## amorphous GeS2, reaction S-S + HCl → S-Cl + H-S of one molecule with one S-S bond, at one 2.06 Å bond picked as typical, with the attacked S bonded to 1 S and 1 Ge, and the leaving S to 1 S and 1 Ge at an angle of 95° to the bond, in the product
r2SCAN+rVV10 results
remark: a learned potential made the glass
Bader atomic charge Q of the attacked sulfur centre: -0.10 e
Bader charge q(S) of the leaving atom: -0.33 e
net atomic charge of the molecule's Cl from Bader analysis: -0.25 e
AIM charge on the hydrogen atom being transferred: 0.04 e